Computed values

Q: What does r2SCAN molecular dynamics give for one impact of a neutral 25 eV Ar atom on HfO₂(-111) (monoclinic, clean surface) (incident along the normal, aimed at a point 0.1 Å from the highest atom, which is O, on a line that passes 0.10 Å from O at the top and 1.82 Å from Hf 0.9 Å below the top, slab at 0 K, depths below the host's highest atom, negative above it) (remark: one trajectory, not a mean)?
A: The projectile d_NN (t = 77.5 fs) is 2.95 angstrom, the projectile d_NN (t = 117.6 fs) is 2.94 angstrom, the projectile d_NN (t = 158.2 fs) is 3.29 angstrom, the projectile d_NN (t = 197.2 fs) is 3.47 angstrom and the projectile d_NN (t = 236.2 fs) is 3.85 angstrom.